With r2SCAN+rVV10, we obtain for trigonal Te (P3221) (+3.6% [0001] uniaxial strain, lateral dimensions fixed) a lowest zone-center optical phonon frequency (negative if imaginary) of 80.23 1/cm.
Calculations on HfMoN2 (P4/nmm) with MACE-MPA-0 (machine-learned potential) yield a lowest zone-center optical phonon frequency (negative if imaginary) of -62.98 1/cm.
Calculations on rutile GeO2 (P42/mnm) (uniaxially strained by +1.6% along [100]) with DFT (PBE) yield a lowest zone-center optical phonon frequency (negative if imaginary) of 155.3 1/cm.
With MACE-MPA-0 (machine-learned potential), we obtain for SrZrNi2Sb2 (R3m) a lowest zone-center optical phonon frequency (negative if imaginary) of 75.95 1/cm.